When palladium-on-aluminum-site plus aluminum monovacancy pair in PdAl [P213] is calculated with RPBE + transition-state theory with r²SCAN vibrations (remark: the same calculation in r2SCAN missed its lab check on diffusion in compounds), the log10 of the defect's own diffusion coefficient in cm²/s at 300 °C is -11.3.
When thermal ALD of Rh on Rh(211) using Rh(acac)(CO)2 and O2 (doses: 10 Pa for 2 s then 100 Pa for 10 s, with 5 s purges, acac: acetylacetonate) is calculated with a mean-field microkinetic model on rev-vdW-DF2 (worse than guessing on published processes) (remark: this model missed its lab check; every site acts as a step edge in the model; the precursor already loosens a ligand as it lands; the model has no sink for the precursor's carbon, so any that stays limits growth; saturation is unsure, as dense layers rebuild the surface; self-limited growth, with solid C favoured), the net Rh growth per cycle (100 °C) is 1.6 atoms/nm².
We ran r²SCAN+rVV10 on the band of the antisymmetric C-H stretch of CH3 bonded to N (the higher in wavenumber of 2 such; 2 modes per cell) at the reacting site after the step O-H* + SiMe2(NMe2)2 → O-SiMe2(NMe2)* + HNMe2 on α-cristobalite SiO2(101) slab bearing 4.9 single silanols (≡Si-OH) per square nanometer of surface (A_cell = 1.6 nm²) (remark: not checked against measurements; the product may have lower forms) and found that its infrared intensity (per cell, field normal to the surface) is 1.2 km/mol.
We ran r2SCAN on Sn migration by the vacancy mechanism in Ti5Si3 [P63/mcm] (on Ti's site, paired with a vacancy of Ti, rich limits set by the pure elements or spontaneous vacancies, ignoring other compounds) (remark: this method missed its lab check; an upper bound; diffusion in real samples may be far faster) and found that its activation energy of diffusion with equilibrium vacancies (Ti-rich) is 5.14 eV and its activation energy of diffusion with equilibrium vacancies (Si-rich) is 3.84 eV.